| formula | space group | system | method | remark | result |
|---|---|---|---|---|---|
| Cs2TeOF4 | Cmcm | Sb at the Te position, sublattice concentration 1/4 | r2SCAN meta-GGA | - | a-axis length 6.664 angstrom; lattice parameter b 14.57 angstrom; c-axis lattice parameter 7.242 angstrom; d_avg (doped site to nearest atom) 1.835 angstrom; volumetric strain based on volume per atom 0.420 % |
| Ta2NbAl2 | P4/mbm | - | r2SCAN meta-GGA | - | a-axis length 6.962 angstrom; c-axis lattice parameter 3.487 angstrom; density ρ 9.999 g cm⁻³; mean distance to the closest neighbouring atom 2.593 angstrom; minimum atomic pair distance r_min 2.476 angstrom |
| ScNbB3 | Cmcm | - | r2SCAN meta-GGA | - | a-axis length 3.425 angstrom; lattice parameter b 19.66 angstrom; c-axis lattice parameter 3.125 angstrom |
| 2H-CrS2 | P63/mmc | Bi substituting for Cr, 1 in 8 | rVV10 | - | a-axis length 3.231 angstrom; c-axis lattice parameter 11.98 angstrom; average distance from the dopant site to its 6 nearest neighbors 2.608 angstrom; volumetric strain based on volume per atom 7.378 % |
| Ga3AlN2As2 | P3m1 | Se at the As position (next to 1 Al and 3 Ga), sublattice concentration 1/8 | DFT (PBEsol) | - | a-axis length 3.564 angstrom; c-axis lattice parameter 11.97 angstrom; average distance from the dopant site to its 4 nearest neighbors 2.448 angstrom; volumetric strain based on volume per atom 0.744 % |
| SnSSe | P63mc | - | r²SCAN+D3(BJ) | - | a-axis length 3.742 angstrom; c-axis lattice parameter 12.22 angstrom |
| NaCdSb | P4/nmm | Hg at the Cd position, sublattice concentration 1/8 | r2SCAN meta-GGA | - | a-axis length 4.643 angstrom; c-axis lattice parameter 7.677 angstrom; average distance from the dopant site to its 12 nearest neighbors 3.252 angstrom; volumetric strain based on volume per atom -0.021 % |
| SrNi4O8 | R-3m | Si substituting for Ni (site 1 of 2), 1 in 8 | DFT (PBEsol) | - | a-axis length 5.613 angstrom; c-axis lattice parameter 17.34 angstrom; average distance from the dopant site to its 6 nearest neighbors 1.802 angstrom; volumetric strain based on volume per atom -2.622 % |
| Zr3Pd4Sb4 | P1 | - | r2SCAN meta-GGA | - | a-axis length 4.194 angstrom; lattice parameter b 6.902 angstrom; c-axis lattice parameter 7.987 angstrom |
| LiBa2Fe2N3 | C2/c | - | DFT (PBEsol) | - | a-axis length 6.738 angstrom; lattice parameter b 11.59 angstrom; c-axis lattice parameter 6.599 angstrom |
| gamma-MoC | - | Zn at the Mo position, sublattice concentration 1/18 | r2SCAN meta-GGA | - | a-axis length 2.920 angstrom; c-axis lattice parameter 2.807 angstrom; average distance from the dopant site to its 6 nearest neighbors 2.300 angstrom; volumetric strain based on volume per atom 0.199 % |
| MgCd3Hg2Te6 | P1 | In at the Hg position (site 1 of 2), sublattice concentration 1/4 | r2SCAN meta-GGA | - | a-axis length 4.661 angstrom; lattice parameter b 8.080 angstrom; c-axis lattice parameter 12.27 angstrom; average distance from the dopant site to its 4 nearest neighbors 2.885 angstrom; volumetric strain based on volume per atom 1.552 % |
| La2Rh4InSn3 | P-4m2 | - | DFT (PBEsol) | - | a-axis length 4.433 angstrom; c-axis lattice parameter 10.85 angstrom |
| La2YSnN | P2/m | Sc at the Y position, sublattice concentration 1/6 | r2SCAN meta-GGA | - | a-axis length 4.753 angstrom; lattice parameter b 5.137 angstrom; c-axis lattice parameter 5.132 angstrom; average distance from the dopant site to its 2 nearest neighbors 2.225 angstrom; volumetric strain based on volume per atom -0.689 % |
| Re3As7 | Im-3m | Sn at the As position (next to 1 As and 3 Re), sublattice concentration 1/28 | r2SCAN meta-GGA | - | a-axis length 8.818 angstrom; average distance from the dopant site to its 4 nearest neighbors 2.691 angstrom; volumetric strain based on volume per atom 0.706 % |
| CrIr2Rh | I4/mmm | - | DFT (PBEsol) | - | a-axis length 3.773 angstrom; c-axis lattice parameter 7.472 angstrom; density ρ 16.84 g cm⁻³; mean distance to the closest neighbouring atom 2.655 angstrom; minimum atomic pair distance r_min 2.655 angstrom |
| PtAgBi2 | P-3m1 | - | r2SCAN meta-GGA | - | a-axis length 4.460 angstrom; c-axis lattice parameter 5.707 angstrom; density ρ 12.18 g cm⁻³; mean distance to the closest neighbouring atom 2.851 angstrom; mean nearest-neighbour (NN) distance of silver for a coordination number of 8 2.999 angstrom |
| NaFeO2 | Pc | - | HSE06 hybrid DFT | - | a-axis length 5.698 angstrom; lattice parameter b 7.091 angstrom; c-axis lattice parameter 5.400 angstrom |
| In6P4AsSb | P3m1 | Si substituting for As, 1 in 4 | r2SCAN meta-GGA | - | a-axis length 4.247 angstrom; c-axis lattice parameter 21.16 angstrom; average distance from the dopant site to its 4 nearest neighbors 2.537 angstrom; volumetric strain based on volume per atom -0.589 % |
| KAsSe2 | Cc | - | DFT (PBEsol) | - | a-axis length 7.745 angstrom; lattice parameter b 10.60 angstrom; c-axis lattice parameter 12.58 angstrom |
| Ir3Co2 | R-3m | - | r2SCAN meta-GGA | - | a-axis length 2.667 angstrom; c-axis lattice parameter 31.91 angstrom; density ρ 17.60 g cm⁻³; mean distance to the closest neighbouring atom 2.592 angstrom; minimum atomic pair distance r_min 2.588 angstrom |
| Cu2GeSTe2 | Cm | - | r2SCAN meta-GGA | - | a-axis length 6.963 angstrom; lattice parameter b 12.25 angstrom; c-axis lattice parameter 4.182 angstrom |
| Y4Ag3Zn | P4/mmm | - | r2SCAN meta-GGA | - | a-axis length 3.616 angstrom; c-axis lattice parameter 14.38 angstrom; density ρ 6.576 g cm⁻³; mean distance to the closest neighbouring atom 3.118 angstrom; minimum atomic pair distance r_min 3.089 angstrom |
| trirutile Ta2VO6 | - | Ru at the Ta position, sublattice concentration 1/8 | r2SCAN meta-GGA | not the ground state | a-axis length 4.733 angstrom; c-axis lattice parameter 9.047 angstrom; average distance from the dopant site to its 6 nearest neighbors 2.057 angstrom; volumetric strain based on volume per atom -2.329 % |
| L12 Fe3Ga | - | Cr at the Ga position, sublattice concentration 1/8 | r2SCAN meta-GGA | doubtful | a-axis length 3.642 angstrom; average distance from the dopant site to its 12 nearest neighbors 2.595 angstrom; volumetric strain based on volume per atom 0.082 % |
| CdZn3S3Se | P3m1 | Mg at the Cd position (next to 4 S), sublattice concentration 1/8 | r2SCAN meta-GGA | - | a-axis length 3.921 angstrom; c-axis lattice parameter 25.98 angstrom; average distance from the dopant site to its 4 nearest neighbors 2.419 angstrom; volumetric strain based on volume per atom -0.365 % |
| Sr2SnO4 | Cmce | Sc substituting for Sn, 25% Sc | r2SCAN meta-GGA | - | a-axis length 5.718 angstrom; lattice parameter b 12.56 angstrom; c-axis lattice parameter 5.805 angstrom; average distance from the dopant site to its 6 nearest neighbors 2.075 angstrom; volumetric strain based on volume per atom 0.132 % |
| TiSi7C8 | Cm | - | r2SCAN meta-GGA | - | a-axis length 21.12 angstrom; lattice parameter b 3.103 angstrom; c-axis lattice parameter 5.387 angstrom |
| C38-type MnAlGe | - | As at the Al position, sublattice concentration 1/8 | r2SCAN meta-GGA | - | a-axis length 3.925 angstrom; c-axis lattice parameter 5.970 angstrom; average distance from the dopant site to its 9 nearest neighbors 2.713 angstrom; volumetric strain based on volume per atom 3.353 % |
| cinnabar CdTe | P3121 | Bi substituting for Te, 1 in 12 | DFT (PBEsol) | - | a-axis length 4.558 angstrom; c-axis lattice parameter 10.18 angstrom; average distance from the dopant site to its 4 nearest neighbors 2.831 angstrom; volumetric strain based on volume per atom 0.527 % |
| K2HSBr | P21/m | - | HSE06 hybrid DFT | - | a-axis length 6.661 angstrom; lattice parameter b 4.857 angstrom; c-axis lattice parameter 9.064 angstrom; density ρ 2.180 g cm⁻³; mean distance to the closest neighbouring atom 2.355 angstrom; interaxial angle β in the conventional cell 96.67 deg |
| HfCuGeSi | P4/nmm | - | r2SCAN meta-GGA | - | a-axis length 3.725 angstrom; c-axis lattice parameter 8.980 angstrom |